Computed values

N12 run on Ti3Mo2 (R-3m), (0001) face, 4.6 Å film finished: near-Fermi-level density of states (DOS, window half-width ≈ 0.2 eV) = 1.572 states/eV per atom
DFT-PBEsol run on VS (Pnma), (110) surface, 5.5 Å film finished: near-Fermi-level density of states (DOS, window half-width ≈ 0.2 eV) = 0.846 states/eV per atom, spin polarisation near the Fermi level = 2.62 %, largest local magnetic moment (spin contribution) = 1.293 μ_B
HSE03 run on La3Au4Sn2 (C2/m) finished: near-Fermi-level density of states (DOS, window half-width ≈ 0.2 eV) = 0.276 states/eV per atom
DFT-PBEsol run on HfW2TiO8 (Imm2), (010) face, 10.2 Å film finished: near-Fermi-level density of states (DOS, window half-width ≈ 0.2 eV) = 0.292 states/eV per atom
SOGGA run on AuCu5, (10-10) film, about 12 Å thick ({11-20} on the underlying hexagonal axes) finished: near-Fermi-level density of states (DOS, window half-width ≈ 0.2 eV) = 0.295 states/eV per atom
r²SCAN+rVV10 run on Ni2Ag2In5Bi (P3m1) finished: near-Fermi-level density of states (DOS, window half-width ≈ 0.2 eV) = 0.459 states/eV per atom
N12 run on ZrNi5Al4 (P4/mmm) finished: near-Fermi-level density of states (DOS, window half-width ≈ 0.2 eV) = 0.574 states/eV per atom
DFT (r2SCAN) run on YFe4Ge2, (100)-oriented film, about 7 Å thick, with Sn for the outermost Ge finished: near-Fermi-level density of states (DOS, window half-width ≈ 0.2 eV) = 0.799 states/eV per atom, spin polarisation near the Fermi level = -21.44 %, largest local magnetic moment (spin contribution) = 2.674 μ_B
HSEsol run on ScPdGa (P-6m2), (11-20) surface, 13.1 Å film finished: near-Fermi-level density of states (DOS, window half-width ≈ 0.2 eV) = 0.455 states/eV per atom
HSEsol run on VW3Cr4 (P4/mmm), (110) face, 4.2 Å film finished: near-Fermi-level density of states (DOS, window half-width ≈ 0.2 eV) = 1.012 states/eV per atom
optPBE-vdW run on AgCu3 (P4/mmm) finished: near-Fermi-level density of states (DOS, window half-width ≈ 0.2 eV) = 0.294 states/eV per atom
DFT (LDA) run on PtNi3 (R-3m), (11-20) surface, 7.8 Å film finished: near-Fermi-level density of states (DOS, window half-width ≈ 0.2 eV) = 1.847 states/eV per atom, spin polarisation near the Fermi level = -72.40 %, largest local magnetic moment (spin contribution) = 0.809 μ_B
r²SCAN+SOC run on CaLa2Ru (C2/m), (100) face, 6.3 Å film finished: near-Fermi-level density of states (DOS, window half-width ≈ 0.2 eV) = 0.790 states/eV per atom
DFT (r2SCAN) run on AgFeO2 (C2/c) finished: near-Fermi-level density of states (DOS, window half-width ≈ 0.2 eV) = 0.219 states/eV per atom, spin polarisation near the Fermi level = 41.81 %, largest local magnetic moment (spin contribution) = 4.058 μ_B
r²SCAN+SOC run on LiZrSe2 (P-3m1), (10-10) face, 9.6 Å film finished: near-Fermi-level density of states (DOS, window half-width ≈ 0.2 eV) = 0.321 states/eV per atom
SOGGA run on YNi2Ge (P63/mmc) finished: near-Fermi-level density of states (DOS, window half-width ≈ 0.2 eV) = 0.656 states/eV per atom